r2SCAN on r2SCAN+rVV10 geometries gives a surface O atom (bonded to H and Si, and to Hf of the adsorbate; 0.2 Å below the adsorbate-free surface's top heavy atom) beside intact adsorbed HfF4 on dried amorphous SiO2 surface with strained, exposed Si and a free OH density of 1.4 nm⁻² (surface coverage 0.69 nm⁻²) (remark: one small patch, and a learned potential made the glass; the surface is metastable, as it has a lower form; partly dissociated, with a bond stretched by over 18%; at best metastable, as a reacted form is lower) a ground-state Bader charge of O of -1.45 e and a final-state Bader charge of O, including the core-hole charge of -0.84 e. r2SCAN on r2SCAN+rVV10 geometries gives a surface O atom (bonded to H and 2 Hf; 0.3 Å below the adsorbate-free surface's top heavy atom) beside intact adsorbed NMe3 on hydroxylated (-111) face of monoclinic-phase HfO2 bearing 2.3 terminal and 2.3 bridging OH groups per square nanometer (surface coverage 0.76 nm⁻²) a ground-state Bader charge of O of -1.29 e and a final-state Bader charge of O, including the core-hole charge of -1.00 e. r2SCAN on r2SCAN+rVV10 geometries predicts that an O atom (bonded to C, and to Al of the surface) of intact adsorbed MeCHO on amorphous Al2O3 with 7.2 OH per nm² (coverage 0.90 per nm²) (remark: one small patch, and a learned potential made the glass; the surface is metastable, as it has a lower form; at best metastable, as a reacted form is lower; less sure, as electrons probably drifted into a level that the hole pulls down) has a final-state Bader charge of O, including the core-hole charge of -0.74 e and an adsorbate Bader electron gain in the core-hole state (overstates charge transfer) of 0.27.